PET-OMat-S (machine-learned potential) gives HfCoSi2 [Cmcm] a ΔH_f of -0.65 eV/atom.
r²SCANh gives a neutral Mg-on-Ca antisite (site 2 of 2) in calcium magnesium oxide (Ca₃MgO₄) [P4/mmm] (32-atom simulation cell) a computed largest energy gap near the Fermi level of 5.328 eV and a computed energy gap between occupied and unoccupied states of 5.328 eV.
WC gives a Sn-on-Mg substitution (13-fold site) in Mg₂Ga intermetallic [P6̄2c] (x_Sn = 8.33%) a mean density of states in a window of roughly ±0.4 eV centred on E_F of 0.348 states/eV per atom.
DFT-LDA predicts that a (111) film of Y6Al2C (about 11 Å thick (on the ordered crystal's own axes), with Sn for the outermost Al) has a computed band gap of 0.00 eV.
r²SCAN+rVV10 gives a Mn-on-Sc substitution (3-fold site) in Sc₂Ge₃S₃Te₃ [R3m] (1 of 6 replaced) a mean density of states in a window of roughly ±0.4 eV centred on E_F of 0.125 states/eV per atom, a spin polarization around the Fermi energy of -0.19 %, a M_tot per cell of 5.002 Bohr magnetons and a maximum atom-resolved spin moment of 4.364 Bohr magnetons.
MACE-MPA-0 (machine-learned potential) gives Pt₂Au₂Cu₃ intermetallic [P1̄] (remark: without LO-TO splitting) a maximum zone-center phonon frequency (no LO-TO splitting) of 203 cm⁻¹.
HSE06 hybrid DFT gives the (100) surface of AgAl [P4/nmm] (5.7 Å film) a work function φ of 4.14 eV.
r2SCAN meta-GGA gives the (001) facet of cobalt platinum silicide (CoPtSi₂) [P2₁] (film thickness 14.1 Å) a work function φ of 5.04 eV.
DFT (PBEsol) gives a neutral Se-on-Cd antisite (site 4 of 5) in Mg₂Cd₅Se₂Te₅ [Cm] (relative to the pure elements, supercell of 42 atoms) (remark: doubtful: it relaxed to a cell whose proportions differ from the given one's by over 8%) an E_form of 2.03 eV.
HSE06 hybrid DFT predicts that the (112̄0) facet of Cd₅S₃Te₂ [R3m] (film thickness 4.3 Å) has a specific surface energy of 0.20 J/m^2.
HSE06 hybrid DFT predicts that a Si-on-P substitution in K₂P₂O₅F₂ [C2/c] (1 of 8 replaced) has a lattice parameter a of 13.02 angstrom, a b lattice parameter of 7.823 angstrom, a c lattice constant of 7.283 angstrom, an avg. dopant–NN distance (4 neighbors) of 1.605 angstrom and a per-atom volume change ΔV/V_0 of 0.686 %.
r2SCAN meta-GGA predicts that a Pb-on-Cu substitution (site 1 of 2) in copper gallium aluminum oxide (Cu₄Ga₃AlO₈) [P2/m] (1 of 8 replaced) has a substitution energy E_sub of 1.39 eV.
r²SCAN+D3(BJ) gives ZrRhCuIn [F-43m] a mean density of states in a window of roughly ±0.2 eV centred on E_F of 0.664 states/eV per atom and a Fermi-surface average of v_F of 3.788 10⁵ m/s.
r²SCAN+SOC gives a sheet of Hf2ZrS4Te2 [C2/m] (1 layer) (remark: doubtful: it includes the strain energy of another functional's geometry) a ΔH_f of -1.52 eV/atom.
r2SCAN meta-GGA predicts that CsSr2O6I [R3] has a lattice parameter a of 6.122 angstrom, a c lattice constant of 16.68 angstrom, a mass per unit volume of 4.885 g/cm3 and an average bond length from Sr to its 6 closest atoms of 2.549 angstrom.
DFT-LDA predicts that an As-on-Ge substitution in Ge₂N₂O [Cm] (1 of 12 replaced) (remark: doubtful: it includes the strain energy of another functional's geometry) has a substitution energy E_sub of 3.41 eV.